Formula	Case	Method	Remark	Result
shorted capacitor of tetragonal (P42/nmc) HfO2 (100) between RuAl(110) electrodes	8 cation planes thick, clamped to the polar phase's lattice, pseudocubic indices, fourfold axis in the plane along the polar phase's long axis, CsCl-type RuAl strained to fit the film, abrupt single-domain model	RPBE on r2SCAN+rVV10 geometries	not checked against measurements; the film's middle turned polar	magnitude of the out-of-plane electric field in the film 0.9 MV/cm
PbZr0.5Ti0.5O3(001) slab in the tetragonal P4mm phase between two O-terminated IrO2(101) contacts held at equal potential	11 cation planes thick, ending in (Zr,Ti)O2, ordered alloy, rutile IrO2 strained to fit the film, abrupt single-domain model	TASK on r2SCAN+rVV10 geometries	not checked against measurements; the electrode is strained by up to 5.9%; an electrode reconstructed	out-of-plane electric field in the film (negative when opposite to the polarization) -6.2 MV/cm
short-circuited Mo(110)/Pca2_1-Hf0.5Zr0.5O2(001)/Mo(110) heterostructure	8 cation planes thick, ordered alloy, bcc Mo strained to fit the film, abrupt single-domain model, polarization counted from cubic fluorite, with 1/2 O removed and 1/2 F added for each outermost cation at its top interface, polarized toward the top interface	PBEsol on r2SCAN+rVV10 geometries	not checked against measurements	out-of-plane electric field in the film (negative when opposite to the polarization) 0.3 MV/cm
polar orthorhombic Hf0.5Zr0.5O2(001) thin film (space group Pca2_1) with cobalt-terminated CoSi2(001) top and bottom electrodes shorted together	ordered-alloy film of 8 cation layers, fluorite-structure CoSi2 strained to the film lattice, monodomain with sharp interfaces, polarization relative to the cubic fluorite phase	PBEsol on r2SCAN+rVV10 geometries	not checked against measurements; the electrode is strained by up to 5.1%	out-of-plane electric field in the film (negative when opposite to the polarization) 8.4 MV/cm
ferroelectric o-phase (Pca21) Hf0.5Zr0.5O2 (001) layer between two grounded O-terminated IrO2 (100) contacts	8 cation planes thick, ordered alloy, rutile IrO2 strained to fit the film, abrupt single-domain model, polarization counted from cubic fluorite, with 1/2 O removed for each outermost cation at its top interface, polarized away from the top interface	RPBE on r2SCAN+rVV10 geometries	not checked against measurements	out-of-plane electric field in the film (negative when opposite to the polarization) -5.1 MV/cm
wurtzite-type Al0.67Sc0.33N(0001) capacitor with Ti-terminated TiN(111) electrodes at zero bias	8 ML (cation planes), minority cation in zigzag chains, rocksalt TiN strained in-plane to the film, sharp interfaces, single domain, interfacial metal layer of the top electrode replaced by Pt, P pointing away from the top interface	r2SCAN+rVV10	not checked against measurements; the electrode is strained by up to 5.6%; an electrode reconstructed	out-of-plane electric field in the film (negative when opposite to the polarization) 0.2 MV/cm